DFT results

We ran r²SCAN with HSE06 band edges on the Co_Zr defect in HfZrO4 (HZO) (P-1, #2) (alloy with an ordered atomic arrangement) (remark: such peaks were too low in GaN; this method missed its lab check on levels) and found that its emission peak if radiative (electron capture at charge -1) is 2.15 eV.